Q: What does r2SCAN on r2SCAN+rVV10 geometries give for a surface Hf atom (bonded to 6 O, and to N of the adsorbate; 0.8 Å below the adsorbate-free surface's top heavy atom; one of 2 alike) beside intact adsorbed Ta(NMe2)5 on clean monoclinic HfO$_{2}$(-111) slab (at a coverage of 0.76/nm²) (remark: partly dissociated, with a bond stretched by over 18%)?
A: The Bader charge of Hf (ground state) is 2.65 e, the Bader charge of Hf (with the core hole, counting its charge) is 2.77 e and the range of the initial-state Hf 4f7/2 shifts over the like atoms (highest less lowest) is 0.05 eV.